Relaxed structures from a DFT study of interstitial He at the C core of the basal 30° Shockley partial in SiC (P63mc)

They can include metastable forms and reference structures, such as a clean host or a free molecule. Learned potentials proposed many of the starting structures, and made any amorphous part.

The defect in the dipole's cell (C448HeSi448, charge -1, net moment 0.9 μB), relaxed in r2SCAN:
897
Lattice="19.1785 -20.1684 -0.681 18.2296 20.1684 0.7312 0 0 12.3107" pbc="T T T"
Si 17.152 0.311 0.036
Si 20.819 -2.2 0.135
C 15.405 -0.331 0.095
Si 11.871 0.263 0.06
C 17.268 -17.957 0.189
Si 20.832 -17.333 0.192
C 20.888 -15.442 0.249
C 20.898 -5.354 0.244
Si 19.106 -4.73 0.231
C 19.054 -2.834 0.161
C 24.432 -2.801 0.187
Si 15.496 -2.22 0.197
Si 26.209 -2.138 0.198
C 15.552 -15.435 0.287
Si 19.114 -14.812 0.261
C 19.143 -12.914 0.295
C 24.504 -12.927 0.317
Si 15.587 -12.29 0.329
Si 20.927 -12.292 0.295
C 15.593 -10.404 0.327
C 20.933 -10.398 0.304
Si 17.37 -9.774 0.304
Si 22.714 -9.764 0.325
C 17.363 -7.88 0.286
C 22.707 -7.861 0.318
Si 15.583 -7.263 0.3
Si 20.919 -7.245 0.285
C 15.564 -5.377 0.274
Si 13.784 -4.758 0.314
Si 24.474 -4.697 0.279
C 13.747 -2.866 0.28
Si 10.25 -2.319 0.34
C 13.807 -12.904 0.368
C 10.258 -10.391 0.428
C 26.289 -10.404 0.385
Si 12.038 -9.776 0.377
C 12.033 -7.893 0.357
Si 10.253 -7.286 0.417
Si 26.285 -7.212 0.392
C 10.249 -5.415 0.421
C 26.281 -5.3 0.359
Si 28.071 -9.769 0.451
C 28.067 -7.857 0.476
Si 8.478 -4.785 0.493
Si 29.895 -4.699 0.543
C 8.486 -2.908 0.531
C 31.672 -5.352 0.595
C 29.939 -2.803 0.603
Si 4.995 -2.221 0.645
Si 8.664 0.247 0.588
C 3.217 -2.846 0.661
Si 31.753 -2.191 0.688
C 5.069 -0.328 0.741
C 31.879 -0.298 0.835
Si 3.32 0.314 0.77
Si 35.418 0.323 0.834
Si 30.143 0.345 0.91
C 3.423 2.202 0.868
Si 7.047 2.786 0.932
C 8.847 2.114 0.985
C 30.201 2.242 1.026
Si 33.739 2.845 0.961
C 7.091 4.684 0.995
Si 5.302 5.336 0.964
Si 7.112 7.859 1.042
Si 28.481 2.971 1.143
Si 10.697 5.295 1.122
Si 32.019 5.372 1.072
C 10.691 7.211 1.125
C 28.49 4.827 1.165
Si 26.711 5.419 1.243
C 26.709 7.297 1.234
Si 12.473 7.852 1.207
Si 28.49 7.903 1.175
C 12.465 9.753 1.216
Si 24.927 10.399 1.228
C 24.928 12.28 1.222
Si 12.472 12.922 1.247
C 24.998 2.252 1.317
C 12.499 4.683 1.259
C 23.182 4.752 1.324
Si 16.078 5.349 1.329
Si 21.405 5.372 1.344
C 16.054 7.245 1.285
C 21.385 7.264 1.311
Si 17.829 7.875 1.305
Si 23.155 7.896 1.285
C 17.818 9.764 1.292
C 23.15 9.776 1.266
Si 14.249 10.389 1.261
Si 19.597 10.398 1.292
C 14.253 12.289 1.281
C 19.603 12.291 1.298
Si 17.827 12.915 1.306
Si 23.158 12.908 1.268
C 17.851 14.803 1.337
C 23.173 14.79 1.298
Si 16.079 15.438 1.336
Si 21.408 15.431 1.334
Si 25.075 0.352 1.438
C 14.343 2.189 1.424
C 19.708 2.215 1.43
Si 12.524 2.785 1.355
Si 17.92 2.837 1.429
Si 23.224 2.864 1.373
C 17.867 4.725 1.36
C 16.13 17.332 1.397
Si 17.919 17.965 1.413
C 23.344 -0.298 1.528
Si 19.81 0.32 1.537
C 17.999 19.858 1.49
C 18.064 -0.322 1.579
Si 14.456 0.297 1.604
C 19.928 -17.96 1.716
Si 18.165 -17.329 1.737
C 16.397 -2.848 1.735
C 21.731 -2.823 1.697
Si 18.153 -2.211 1.689
Si 23.502 -2.182 1.691
C 12.668 -0.354 1.7
C 18.215 -15.439 1.794
Si 16.448 -14.808 1.826
Si 21.792 -14.817 1.797
C 21.821 -12.916 1.832
Si 18.254 -12.292 1.838
C 18.261 -10.402 1.842
Si 20.04 -9.769 1.84
C 14.695 -7.882 1.848
C 20.031 -7.872 1.826
Si 18.249 -7.254 1.818
C 18.227 -5.366 1.782
C 23.582 -5.335 1.82
Si 16.443 -4.741 1.795
Si 21.783 -4.719 1.777
C 27.206 -2.722 1.817
Si 12.831 -2.236 1.81
C 16.473 -12.913 1.859
Si 12.926 -12.277 1.917
Si 23.608 -12.296 1.853
C 12.928 -10.398 1.908
C 23.611 -10.397 1.87
Si 14.704 -9.773 1.869
Si 25.394 -9.761 1.914
C 25.388 -7.848 1.92
Si 12.914 -7.268 1.884
Si 23.598 -7.231 1.861
C 12.895 -5.382 1.868
Si 11.114 -4.761 1.943
Si 27.191 -4.655 1.904
C 11.07 -2.837 1.949
Si 9.365 -9.775 1.976
C 9.362 -7.899 1.962
Si 7.589 -7.277 2.021
Si 28.965 -7.225 2.033
C 7.596 -5.402 2.042
C 28.975 -5.319 2.05
Si 5.836 -4.751 2.102
Si 7.661 -2.26 2.111
Si 29.052 -2.159 2.143
Si 32.58 -4.723 2.158
C 5.873 -2.858 2.158
C 32.63 -2.827 2.226
Si 2.344 -2.208 2.211
C 7.82 -0.369 2.185
Si 34.43 -2.2 2.264
C 2.414 -0.315 2.286
Si 0.662 0.321 2.31
Si 6.018 0.288 2.269
Si 27.636 0.55 2.348
C 34.518 -0.307 2.362
Si 32.761 0.331 2.401
C 6.123 2.174 2.438
Si 4.341 2.82 2.425
C 29.273 -0.294 2.455
C 32.844 2.219 2.495
C 4.394 4.713 2.486
Si 9.78 2.727 2.615
Si 31.093 2.861 2.567
C 9.792 4.645 2.625
C 31.125 4.75 2.617
Si 8 5.308 2.558
C 8.009 7.221 2.587
C 27.619 2.368 2.707
Si 29.372 5.417 2.696
C 29.378 7.295 2.706
Si 9.793 7.848 2.654
C 9.788 9.754 2.679
Si 11.569 10.391 2.745
Si 25.853 2.917 2.827
C 25.827 4.791 2.8
Si 13.396 5.328 2.8
Si 24.055 5.396 2.847
C 13.376 7.23 2.762
C 24.044 7.281 2.822
Si 15.155 7.865 2.812
Si 20.495 7.884 2.847
Si 25.819 7.902 2.779
C 15.144 9.758 2.807
C 20.486 9.769 2.829
C 25.816 9.777 2.759
Si 16.926 10.393 2.828
Si 22.262 10.402 2.809
C 11.569 12.299 2.771
C 16.931 12.29 2.841
C 22.267 12.289 2.809
Si 15.152 12.915 2.829
Si 20.494 12.914 2.837
C 11.608 2.135 2.896
C 22.357 2.229 2.932
C 15.192 4.713 2.869
C 20.528 4.735 2.895
Si 18.747 5.36 2.891
C 18.722 7.254 2.851
C 15.177 14.806 2.86
C 20.515 14.8 2.867
Si 18.747 15.435 2.885
C 18.792 17.328 2.941
C 26.054 -0.248 2.992
Si 22.448 0.335 3.048
C 17.039 2.205 2.977
Si 15.24 2.823 2.951
Si 20.578 2.847 2.954
C 15.407 -0.335 3.135
C 20.702 -0.312 3.095
Si 17.153 0.31 3.091
C 19.052 -2.835 3.242
Si 20.816 -2.2 3.216
C 17.268 -17.957 3.267
Si 20.832 -17.334 3.267
C 20.888 -15.442 3.326
Si 19.114 -14.812 3.338
C 15.564 -5.377 3.348
C 20.897 -5.354 3.323
Si 19.106 -4.73 3.31
C 13.745 -2.869 3.335
C 24.449 -2.788 3.263
Si 15.494 -2.224 3.261
Si 26.237 -2.118 3.282
Si 11.791 0.253 3.294
C 15.553 -15.434 3.364
C 13.808 -12.904 3.445
C 19.143 -12.914 3.373
C 24.501 -12.924 3.394
Si 15.588 -12.29 3.405
Si 20.927 -12.292 3.372
C 15.593 -10.404 3.402
C 20.933 -10.398 3.382
Si 17.37 -9.774 3.381
Si 22.714 -9.765 3.402
C 12.033 -7.893 3.435
C 17.363 -7.88 3.362
C 22.706 -7.863 3.396
Si 15.584 -7.263 3.377
Si 20.919 -7.246 3.363
C 26.283 -5.3 3.435
Si 13.784 -4.76 3.385
Si 24.48 -4.69 3.356
C 10.257 -10.39 3.507
C 26.289 -10.404 3.462
Si 12.038 -9.776 3.454
Si 28.071 -9.769 3.528
Si 10.253 -7.288 3.486
Si 26.285 -7.212 3.469
C 10.248 -5.417 3.491
C 28.067 -7.856 3.553
Si 8.475 -4.792 3.581
Si 29.893 -4.701 3.625
C 8.473 -2.92 3.639
Si 10.228 -2.318 3.591
C 31.671 -5.352 3.674
C 3.216 -2.846 3.732
C 29.935 -2.805 3.693
Si 4.993 -2.221 3.713
Si 31.748 -2.187 3.773
C 5.071 -0.328 3.78
Si 3.32 0.314 3.826
Si 8.589 0.26 3.822
C 31.859 -0.295 3.932
Si 35.42 0.323 3.912
C 3.424 2.202 3.942
Si 30.102 0.353 4.005
Si 7.032 2.801 4.017
Si 33.739 2.845 4.038
Si 5.298 5.34 4.042
C 10.216 -0.51 4.149
C 8.811 2.136 4.079
C 30.204 2.24 4.11
C 7.082 4.694 4.074
Si 32.02 5.372 4.149
Si 7.112 7.859 4.12
Si 28.476 2.927 4.23
C 28.486 4.803 4.247
Si 10.699 5.295 4.196
C 10.692 7.211 4.201
C 12.504 4.688 4.33
Si 26.714 5.414 4.321
C 26.71 7.294 4.311
Si 12.473 7.851 4.284
Si 28.489 7.905 4.253
C 12.465 9.752 4.294
C 23.15 9.776 4.343
Si 14.249 10.389 4.339
Si 24.927 10.399 4.305
C 24.929 12.281 4.299
Si 12.472 12.922 4.325
Si 23.158 12.908 4.343
C 24.998 2.261 4.391
Si 12.536 2.795 4.426
Si 23.225 2.865 4.448
C 17.865 4.724 4.438
C 23.182 4.753 4.401
Si 16.077 5.347 4.407
Si 21.406 5.372 4.421
C 16.053 7.244 4.363
C 21.385 7.264 4.388
Si 17.828 7.875 4.383
Si 23.155 7.896 4.363
C 17.818 9.764 4.37
Si 19.597 10.398 4.37
C 14.253 12.289 4.358
C 19.603 12.291 4.376
Si 17.827 12.914 4.385
C 17.851 14.803 4.415
C 23.172 14.79 4.37
Si 16.08 15.437 4.414
Si 21.407 15.431 4.409
Si 25.114 0.369 4.499
C 14.358 2.19 4.496
C 19.705 2.215 4.508
Si 17.917 2.834 4.507
C 16.131 17.332 4.474
Si 17.92 17.965 4.491
C 23.364 -0.289 4.589
Si 19.799 0.319 4.616
C 18 19.858 4.569
C 12.85 -0.369 4.749
C 18.044 -0.321 4.657
Si 14.539 0.297 4.665
C 19.931 -17.96 4.794
Si 18.166 -17.33 4.815
C 16.385 -2.844 4.813
C 21.735 -2.821 4.772
Si 18.145 -2.21 4.767
Si 23.507 -2.174 4.763
C 18.216 -15.44 4.872
Si 16.447 -14.808 4.904
Si 21.789 -14.813 4.876
C 16.473 -12.912 4.937
C 21.819 -12.914 4.91
Si 18.254 -12.292 4.916
Si 23.607 -12.296 4.932
C 18.26 -10.402 4.92
C 23.611 -10.396 4.948
Si 14.708 -9.778 4.947
Si 20.039 -9.769 4.918
C 14.706 -7.894 4.926
C 20.03 -7.872 4.903
Si 18.246 -7.254 4.896
Si 23.598 -7.231 4.937
C 12.928 -5.419 4.946
C 18.223 -5.365 4.86
C 23.583 -5.335 4.894
Si 16.437 -4.739 4.873
Si 21.785 -4.717 4.853
C 27.197 -2.732 4.898
Si 12.875 -2.263 4.882
Si 12.927 -12.276 4.994
C 12.929 -10.397 4.986
Si 25.394 -9.761 4.992
C 9.365 -7.891 5.041
C 25.389 -7.848 4.997
Si 12.93 -7.287 4.962
Si 11.153 -4.837 5.017
Si 27.189 -4.659 4.982
C 11.167 -3.008 5.016
Si 9.367 -9.771 5.054
Si 7.588 -7.278 5.1
Si 28.965 -7.226 5.111
C 7.588 -5.406 5.123
C 28.973 -5.323 5.129
Si 5.826 -4.757 5.18
Si 32.582 -4.724 5.235
C 5.838 -2.872 5.236
Si 7.595 -2.254 5.189
Si 29.022 -2.147 5.223
C 32.635 -2.83 5.302
Si 2.351 -2.208 5.289
Si 34.432 -2.2 5.34
C 7.595 -0.363 5.265
C 2.433 -0.314 5.363
C 34.525 -0.307 5.437
Si 0.671 0.32 5.388
Si 5.913 0.305 5.354
C 29.16 -0.263 5.516
Si 32.773 0.332 5.469
C 6.096 2.188 5.517
Si 4.329 2.832 5.504
C 32.847 2.22 5.573
Si 31.097 2.863 5.641
C 4.388 4.721 5.564
Si 8.002 5.309 5.635
Si 9.796 2.739 5.683
C 9.797 4.652 5.701
C 31.127 4.752 5.693
C 8.01 7.222 5.664
Si 9.793 7.847 5.731
C 27.59 2.372 5.78
Si 29.374 5.419 5.765
C 13.375 7.227 5.84
C 29.379 7.296 5.78
C 9.788 9.754 5.757
C 25.817 9.779 5.837
Si 11.569 10.391 5.823
C 11.569 12.299 5.849
C 10.231 -0.506 5.857
Si 25.838 2.928 5.901
C 15.191 4.712 5.949
C 25.822 4.797 5.879
Si 13.393 5.324 5.882
Si 24.052 5.4 5.924
C 18.722 7.254 5.929
C 24.043 7.284 5.9
Si 15.154 7.864 5.889
Si 20.495 7.884 5.925
Si 25.819 7.903 5.855
C 15.144 9.757 5.884
C 20.487 9.769 5.907
Si 16.925 10.393 5.906
Si 22.263 10.402 5.887
C 16.931 12.289 5.918
C 22.268 12.291 5.887
Si 15.152 12.914 5.907
Si 20.495 12.915 5.915
C 15.178 14.805 5.938
C 20.517 14.801 5.945
C 25.947 -0.286 6.047
C 11.638 2.154 5.957
C 22.36 2.229 6.009
Si 15.237 2.822 6.032
Si 20.58 2.846 6.031
C 20.529 4.735 5.972
Si 18.747 5.36 5.968
Si 18.748 15.436 5.963
C 18.795 17.329 6.019
Si 22.459 0.335 6.116
Si 27.59 0.554 6.143
C 17.037 2.205 6.058
C 15.4 -0.331 6.244
C 20.709 -0.312 6.168
Si 11.87 0.265 6.193
Si 17.148 0.31 6.188
C 17.268 -17.957 6.345
Si 20.832 -17.333 6.347
C 19.053 -2.834 6.316
C 24.432 -2.801 6.342
Si 20.819 -2.2 6.291
C 15.552 -15.435 6.443
C 20.887 -15.442 6.404
Si 19.113 -14.812 6.416
C 17.362 -7.879 6.441
Si 20.919 -7.245 6.44
C 15.563 -5.376 6.429
C 20.897 -5.354 6.399
Si 19.106 -4.73 6.386
Si 24.474 -4.697 6.435
C 13.743 -2.862 6.433
Si 15.493 -2.219 6.35
Si 26.209 -2.138 6.353
C 13.807 -12.904 6.523
C 19.143 -12.914 6.45
C 24.503 -12.926 6.472
Si 15.587 -12.29 6.484
Si 20.927 -12.292 6.45
C 15.593 -10.404 6.483
C 20.933 -10.398 6.46
C 26.288 -10.404 6.54
Si 12.038 -9.775 6.533
Si 17.37 -9.773 6.46
Si 22.714 -9.764 6.48
C 12.033 -7.892 6.513
C 22.706 -7.861 6.473
Si 15.583 -7.261 6.455
Si 26.285 -7.212 6.547
C 26.281 -5.3 6.514
Si 13.782 -4.755 6.468
Si 10.244 -2.312 6.481
C 10.258 -10.391 6.584
Si 28.071 -9.769 6.606
C 28.067 -7.857 6.632
Si 10.253 -7.284 6.573
C 10.249 -5.411 6.577
Si 8.477 -4.782 6.648
Si 29.895 -4.699 6.698
C 8.482 -2.904 6.684
Si 8.625 0.251 6.7
C 31.672 -5.352 6.751
C 3.216 -2.846 6.816
C 29.939 -2.803 6.758
Si 4.994 -2.221 6.8
Si 31.753 -2.191 6.844
C 5.068 -0.328 6.895
Si 3.319 0.314 6.926
C 31.879 -0.298 6.991
Si 35.419 0.323 6.99
C 3.422 2.203 7.024
Si 30.143 0.345 7.065
C 8.838 2.114 7.134
Si 7.044 2.788 7.087
Si 33.739 2.845 7.116
C 7.089 4.686 7.149
Si 5.301 5.337 7.119
C 30.201 2.242 7.181
Si 32.019 5.372 7.227
Si 7.112 7.859 7.197
Si 28.481 2.971 7.299
C 28.49 4.827 7.32
Si 10.698 5.294 7.277
C 10.691 7.21 7.28
Si 28.49 7.903 7.33
C 12.499 4.682 7.415
Si 26.712 5.419 7.398
C 16.053 7.245 7.44
C 26.709 7.297 7.389
Si 12.473 7.851 7.362
Si 23.155 7.896 7.441
C 12.465 9.752 7.371
C 17.818 9.764 7.448
C 23.15 9.776 7.421
Si 14.249 10.389 7.417
Si 19.597 10.398 7.447
Si 24.927 10.399 7.383
C 14.253 12.289 7.436
C 24.928 12.28 7.378
Si 12.472 12.922 7.402
Si 23.158 12.908 7.424
C 24.998 2.252 7.472
Si 12.526 2.782 7.513
Si 23.224 2.864 7.529
C 17.867 4.725 7.515
C 23.182 4.752 7.479
Si 16.078 5.348 7.484
Si 21.405 5.372 7.499
C 21.385 7.264 7.466
Si 17.829 7.875 7.46
C 19.603 12.291 7.453
Si 17.827 12.915 7.462
C 17.851 14.803 7.492
C 23.172 14.79 7.453
Si 16.08 15.438 7.492
Si 21.408 15.431 7.489
Si 25.075 0.352 7.594
C 14.345 2.189 7.579
C 19.707 2.215 7.585
Si 17.919 2.836 7.583
C 16.13 17.332 7.552
Si 17.92 17.965 7.569
C 17.999 19.858 7.646
C 18.062 -0.322 7.732
C 23.343 -0.298 7.683
Si 19.809 0.32 7.692
Si 18.152 -2.211 7.844
Si 23.502 -2.182 7.846
Si 14.458 0.296 7.758
C 19.929 -17.96 7.872
Si 18.165 -17.329 7.892
C 18.216 -15.439 7.949
C 18.226 -5.365 7.937
Si 16.442 -4.74 7.95
Si 21.783 -4.719 7.932
C 16.395 -2.847 7.89
C 21.731 -2.823 7.852
C 12.676 -0.347 7.86
Si 16.448 -14.808 7.981
Si 21.792 -14.817 7.953
C 16.473 -12.913 8.014
C 21.821 -12.916 7.987
Si 18.254 -12.292 7.994
Si 23.607 -12.295 8.009
C 18.261 -10.402 7.997
C 23.611 -10.396 8.025
Si 14.703 -9.772 8.024
Si 20.039 -9.769 7.995
C 14.694 -7.88 8.004
C 20.031 -7.872 7.981
Si 12.913 -7.265 8.04
Si 18.248 -7.254 7.973
Si 23.598 -7.231 8.017
C 12.893 -5.377 8.023
C 23.582 -5.335 7.976
C 27.206 -2.722 7.972
Si 12.83 -2.229 7.965
Si 12.926 -12.277 8.072
C 12.928 -10.398 8.064
Si 9.365 -9.774 8.131
Si 25.394 -9.761 8.069
C 9.362 -7.898 8.117
C 25.388 -7.848 8.075
Si 11.113 -4.751 8.098
Si 27.191 -4.655 8.059
C 11.065 -2.82 8.102
He 10.251 0.081 8.093
Si 7.589 -7.275 8.177
Si 28.965 -7.225 8.188
C 7.597 -5.399 8.198
C 28.975 -5.319 8.206
Si 5.836 -4.749 8.257
Si 32.58 -4.723 8.314
C 5.873 -2.857 8.314
Si 7.66 -2.253 8.266
Si 29.052 -2.159 8.299
C 7.815 -0.363 8.336
C 32.63 -2.827 8.381
Si 2.345 -2.208 8.367
Si 34.43 -2.2 8.419
C 2.416 -0.315 8.443
Si 6.019 0.288 8.425
C 34.519 -0.307 8.518
Si 0.664 0.321 8.467
Si 27.636 0.55 8.503
C 29.273 -0.294 8.61
Si 32.761 0.331 8.556
C 6.122 2.175 8.594
Si 4.341 2.82 8.58
C 4.394 4.714 8.642
C 32.844 2.219 8.651
Si 31.093 2.861 8.722
Si 7.999 5.308 8.713
C 8.009 7.221 8.742
Si 9.779 2.729 8.773
C 9.792 4.645 8.78
C 31.125 4.75 8.772
Si 9.793 7.848 8.809
C 9.788 9.754 8.835
C 27.619 2.368 8.862
Si 29.372 5.417 8.852
C 13.377 7.23 8.917
C 29.378 7.295 8.861
Si 25.819 7.903 8.934
C 25.816 9.777 8.915
Si 11.569 10.391 8.901
C 11.569 12.299 8.926
Si 25.853 2.917 8.982
C 15.193 4.713 9.024
C 25.827 4.791 8.955
Si 13.396 5.328 8.956
Si 18.746 5.36 9.047
Si 24.055 5.396 9.002
C 18.722 7.254 9.006
C 24.044 7.281 8.978
Si 15.155 7.865 8.967
Si 20.494 7.884 9.002
C 15.144 9.758 8.962
C 20.486 9.769 8.985
Si 16.926 10.393 8.984
Si 22.262 10.402 8.965
C 16.931 12.29 8.996
C 22.267 12.289 8.965
Si 15.152 12.915 8.984
Si 20.494 12.914 8.993
C 15.177 14.806 9.016
C 20.515 14.8 9.023
Si 18.747 15.436 9.04
C 26.054 -0.248 9.147
C 11.614 2.134 9.06
C 17.041 2.205 9.132
C 22.357 2.229 9.087
Si 15.242 2.823 9.107
Si 20.578 2.847 9.109
C 20.528 4.735 9.05
C 18.793 17.328 9.097
Si 17.154 0.31 9.247
Si 22.447 0.335 9.203
C 15.41 -0.335 9.292
C 20.701 -0.312 9.25
C 17.268 -17.957 9.422
Si 20.833 -17.334 9.423
C 19.051 -2.835 9.397
C 24.448 -2.788 9.418
Si 15.494 -2.223 9.417
Si 20.816 -2.2 9.371
Si 26.237 -2.118 9.437
C 15.553 -15.434 9.52
C 20.888 -15.442 9.481
Si 19.114 -14.812 9.494
C 19.143 -12.914 9.528
C 24.501 -12.924 9.55
Si 20.927 -12.292 9.528
C 20.933 -10.398 9.537
Si 17.37 -9.774 9.536
C 17.362 -7.88 9.517
Si 15.583 -7.262 9.533
Si 20.918 -7.246 9.518
C 15.564 -5.376 9.503
C 20.896 -5.354 9.478
Si 13.784 -4.758 9.541
Si 19.105 -4.73 9.465
Si 24.48 -4.69 9.512
C 13.744 -2.867 9.491
Si 11.83 0.256 9.493
C 13.808 -12.904 9.601
Si 15.588 -12.29 9.56
C 15.593 -10.404 9.557
C 26.289 -10.404 9.618
Si 12.038 -9.775 9.609
Si 22.714 -9.765 9.558
C 12.033 -7.892 9.59
C 22.706 -7.863 9.551
Si 10.253 -7.285 9.641
Si 26.285 -7.212 9.624
C 10.248 -5.413 9.646
C 26.283 -5.3 9.59
C 10.257 -10.389 9.662
Si 28.071 -9.769 9.683
C 28.067 -7.856 9.709
Si 8.476 -4.787 9.737
C 31.671 -5.352 9.829
Si 29.893 -4.701 9.78
C 8.475 -2.912 9.797
C 29.935 -2.805 9.848
Si 10.231 -2.309 9.759
C 3.218 -2.846 9.888
Si 4.996 -2.22 9.87
Si 31.748 -2.187 9.928
C 5.078 -0.327 9.941
Si 3.324 0.314 9.984
Si 8.59 0.263 9.999
C 31.858 -0.295 10.087
Si 35.421 0.323 10.068
C 3.426 2.202 10.099
Si 30.102 0.353 10.161
C 8.811 2.139 10.237
Si 7.031 2.802 10.172
Si 33.739 2.845 10.193
C 7.082 4.695 10.229
Si 5.298 5.341 10.197
C 10.229 -0.497 10.348
C 30.204 2.24 10.265
Si 32.02 5.372 10.304
Si 7.112 7.859 10.275
Si 28.476 2.927 10.386
C 28.486 4.803 10.402
Si 10.7 5.296 10.352
C 10.692 7.211 10.357
Si 12.473 7.851 10.44
Si 28.489 7.905 10.408
C 12.465 9.752 10.449
C 24.998 2.261 10.547
C 12.505 4.69 10.487
Si 26.714 5.414 10.476
C 16.053 7.244 10.518
C 21.385 7.264 10.543
C 26.71 7.294 10.467
Si 17.828 7.875 10.538
Si 23.155 7.896 10.518
C 17.818 9.764 10.525
C 23.15 9.776 10.498
Si 14.249 10.389 10.494
Si 19.597 10.398 10.525
Si 24.927 10.4 10.46
C 14.253 12.289 10.514
C 19.603 12.291 10.531
C 24.929 12.282 10.454
Si 12.472 12.922 10.48
Si 17.827 12.915 10.54
Si 23.158 12.909 10.499
C 23.173 14.791 10.526
Si 12.54 2.799 10.583
Si 23.225 2.866 10.603
C 17.865 4.724 10.593
C 23.182 4.754 10.556
Si 16.077 5.347 10.562
Si 21.406 5.372 10.576
C 17.851 14.803 10.57
Si 16.08 15.438 10.569
Si 21.408 15.431 10.564
C 16.131 17.332 10.63
Si 17.92 17.965 10.646
C 23.363 -0.289 10.744
Si 25.114 0.369 10.654
C 14.362 2.191 10.652
C 19.705 2.215 10.664
Si 17.917 2.835 10.662
C 18 19.858 10.725
C 18.045 -0.321 10.814
Si 14.55 0.298 10.827
Si 19.8 0.319 10.772
C 19.932 -17.961 10.949
C 21.735 -2.82 10.927
Si 18.145 -2.21 10.922
Si 23.507 -2.174 10.918
C 12.867 -0.371 10.932
Si 18.166 -17.33 10.97
C 18.216 -15.44 11.027
Si 21.789 -14.813 11.031
C 18.223 -5.365 11.015
C 23.583 -5.335 11.05
Si 16.437 -4.739 11.028
Si 21.785 -4.717 11.008
C 16.385 -2.843 10.969
Si 12.879 -2.265 11.043
Si 16.447 -14.808 11.059
C 16.473 -12.912 11.092
C 21.819 -12.914 11.065
Si 12.927 -12.276 11.149
Si 18.254 -12.292 11.072
Si 23.607 -12.296 11.087
C 12.929 -10.397 11.141
C 18.26 -10.402 11.075
C 23.611 -10.396 11.103
Si 14.708 -9.778 11.102
Si 20.039 -9.77 11.073
Si 25.394 -9.761 11.147
C 14.706 -7.894 11.081
C 20.03 -7.872 11.059
Si 12.931 -7.287 11.117
Si 18.247 -7.254 11.051
Si 23.598 -7.231 11.093
C 12.929 -5.419 11.101
Si 27.189 -4.659 11.137
C 27.197 -2.732 11.053
Si 9.367 -9.771 11.209
C 9.365 -7.89 11.195
C 25.389 -7.848 11.153
Si 11.155 -4.837 11.173
C 11.171 -3.008 11.177
Si 7.588 -7.277 11.255
Si 28.965 -7.226 11.266
C 7.59 -5.405 11.278
C 28.973 -5.323 11.284
Si 5.827 -4.756 11.336
Si 32.582 -4.724 11.39
C 5.842 -2.87 11.393
Si 7.6 -2.251 11.35
Si 2.352 -2.208 11.444
Si 29.022 -2.147 11.378
C 7.612 -0.36 11.447
C 32.635 -2.83 11.457
Si 34.432 -2.2 11.495
C 2.434 -0.315 11.519
Si 0.672 0.319 11.544
Si 5.925 0.304 11.517
C 34.525 -0.307 11.592
Si 32.773 0.332 11.624
C 29.16 -0.263 11.671
C 6.1 2.188 11.675
C 32.847 2.22 11.728
Si 4.331 2.831 11.66
C 4.388 4.721 11.72
Si 9.8 2.74 11.84
Si 31.097 2.863 11.796
C 31.127 4.752 11.848
Si 8.002 5.309 11.79
C 8.01 7.221 11.82
C 27.59 2.372 11.935
C 9.798 4.652 11.857
Si 29.374 5.419 11.921
C 29.379 7.296 11.935
Si 9.793 7.847 11.887
C 9.788 9.754 11.912
C 25.822 4.797 12.035
Si 13.394 5.326 12.037
C 13.375 7.229 11.996
Si 15.154 7.864 12.045
Si 25.819 7.903 12.011
C 15.144 9.757 12.04
C 25.817 9.779 11.992
Si 11.569 10.391 11.978
Si 22.263 10.402 12.042
C 11.569 12.299 12.004
C 22.268 12.291 12.042
C 10.246 -0.519 12.059
C 11.64 2.152 12.112
Si 25.838 2.928 12.057
C 15.191 4.712 12.105
C 20.529 4.735 12.127
Si 18.747 5.36 12.124
Si 24.052 5.4 12.079
C 18.722 7.254 12.084
C 24.043 7.284 12.055
Si 20.495 7.884 12.08
C 20.487 9.769 12.063
Si 16.925 10.393 12.062
C 16.931 12.289 12.074
Si 15.152 12.914 12.062
Si 20.495 12.915 12.07
C 15.178 14.805 12.093
C 20.517 14.801 12.1
Si 18.748 15.436 12.118
C 25.947 -0.286 12.203
C 17.038 2.206 12.215
C 22.361 2.229 12.164
Si 15.238 2.823 12.188
Si 20.58 2.847 12.187
C 18.796 17.33 12.175
C 20.71 -0.312 12.323
Si 22.459 0.335 12.271
Si 27.59 0.554 12.298
